Calculated properties

monoclinic As4P3Cl3 [Pc], +2.25% biaxial strain in the (001) plane, other dimensions held / PBE+D3 / effective mass of electrons 0.51 m0
GaP (gallium phosphide) / PW91 / effective mass of electrons 0.31 m0 [experiment: electron mass 0.25 m_e (n-type, cyclotron mass, B along [100], pulsed-field cyclotron resonance)]
monoclinic In2GaYN4 [Pm], -1% uniaxial strain along [001] / TASK / effective mass of electrons 0.17 m0
monoclinic Ga6Se5S [Cm] / r2SCAN+D4 (remark: doubtful) / effective mass of electrons 0.17 m0
monoclinic ZnCd2WN4 [Pc], -1.5% biaxial strain in the (001) plane / GLLB-SC / effective mass of electrons 0.70 m0
Mg2Zn3O5 [R3m], -1% uniaxial strain along [0001] / mBJ / effective mass of electrons 0.39 m0
tetragonal BeZnO2 [I-42d] / TASK / effective mass of electrons 0.40 m0
CsCl-type rubidium bromide / DFT-PBEsol / effective mass of electrons 0.31 m0
orthorhombic CrO3 (chromium trioxide) [Ama2], -1.2% biaxial strain in the (001) plane / DFT-PBE (remark: doubtful: the k-points may have missed a band edge, or a crossing of bands) / effective mass of electrons 5.76 m0
trigonal WMoSTe3 [P3m1], -1.2% biaxial strain in the (0001) plane / DFT (LDA) (remark: doubtful) / effective mass of electrons 0.86 m0
cubic Rb2AgBiCl6 (rubidium silver bismuth chloride) [Fm-3m] / LDA (VWN) / effective mass of electrons 0.36 m0
trigonal Sn3Zn2CdS3Se3 [P31m] / DFT-PBE / effective mass of electrons 0.40 m0